Computed values

Sn₂(PO₄)F in P4/nmm was studied in r2SCAN+rVV10, where its density equals 4.52 g/cm³, its energy above competing phases equals 234 meV/atom and its cohesive energy equals 4.72 eV/atom.
KBiRe₂O₆ in Pmn2₁ was studied in r2SCAN+rVV10, where its density equals 9.47 g/cm³, its energy above competing phases equals 187 meV/atom and its cohesive energy equals 5.21 eV/atom.
Within r2SCAN, Ni₉Ge in Cmmm is found to have a density of 9.28 g/cm³, an energy above competing phases of 23 meV/atom, a cohesive energy of 4.65 eV/atom and a states at Fermi level of 1.00 per eV per atom.
Zn₃InN₃ in I4₁/amd was studied in r2SCAN, where its density equals 6.54 g/cm³, its energy above competing phases equals 7 meV/atom, its cohesive energy equals 3.07 eV/atom and its states at Fermi level equals 0.00 per eV per atom.
Within r2SCAN, ScZrFe₄ in F-43m is found to have a density of 6.76 g/cm³, an energy above competing phases of -11 meV/atom, a cohesive energy of 4.94 eV/atom and a states at Fermi level of 0.34 per eV per atom.
Within r2SCAN+rVV10, Y2C3Te in C2/m (no spin) is found to have a density of 4.96 g/cm³ and a cohesive energy of 6.43 eV/atom.
Within r2SCAN, Ba₂NiAs₂ in Immm is found to have a density of 6.08 g/cm³, an energy above competing phases of 96 meV/atom, a cohesive energy of 3.87 eV/atom and a states at Fermi level of 0.26 per eV per atom.
NdTiTe3 in Pnma was studied in r2SCAN+rVV10, where its density equals 6.57 g/cm³, its energy above competing phases equals 43 meV/atom and its states at Fermi level equals 0.09 per eV per atom.
Within r2SCAN, La2PtO5 in I4/mcm is found to have a density of 7.11 g/cm³, an energy above competing phases of 175 meV/atom, a cohesive energy of 5.91 eV/atom and a states at Fermi level of 0.32 per eV per atom.
Within r2SCAN, NaPb₃PmO₅ in P-1 is found to have a density of 6.58 g/cm³ and an energy above competing phases of 76 meV/atom.
Within r2SCAN+U, Mn₇SnO₁₂ in Pa-3 is found to have a density of 5.21 g/cm³, an energy above competing phases of 24 meV/atom and a states at Fermi level of 0.20 per eV per atom.
Within r2SCAN, BaSc₂O₄ in Pnma is found to have a density of 5.17 g/cm³, an energy above competing phases of 51 meV/atom and a cohesive energy of 6.60 eV/atom.
Mg₂InC in Cm was studied in r2SCAN, where its density equals 3.71 g/cm³, its energy above competing phases equals 48 meV/atom, its cohesive energy equals 3.41 eV/atom and its states at Fermi level equals 0.27 per eV per atom.
Within r2SCAN, Sr₄CoPd₃ in Amm2 is found to have a density of 5.45 g/cm³, an energy above competing phases of 131 meV/atom, a cohesive energy of 3.38 eV/atom and a states at Fermi level of 0.34 per eV per atom.
Within r2SCAN, Cu₂Hf₂O₅ in P-1 is found to have a density of 7.80 g/cm³, an energy above competing phases of 56 meV/atom and a cohesive energy of 6.51 eV/atom.
Within r2SCAN+rVV10, LiI in Fm-3m is found to have a density of 4.19 g/cm³, an energy above competing phases of -938 meV/atom and a cohesive energy of 2.90 eV/atom. When it is measured, the density is 4.06 g/cm³ (activated scintillator) and the cohesive energy is 130 kcal/mol (heat of vaporization).